Within r2SCAN meta-GGA, tetragonal Lu₂IrB₂ (space group P4/mbm, No. 127) is found to have a ρ_calc of 13.21 g/cc, an energy relative to competing phases of 155 meV/atom, a cohesion energy of 6.34 eV per atom and a density of states at the Fermi level of 0.30 per eV per atom.

cubic YZrFe₄ (space group F4̄3m, No. 216) was studied in r2SCAN meta-GGA, where its net magnetic moment μ equals 1.16 μB per atom.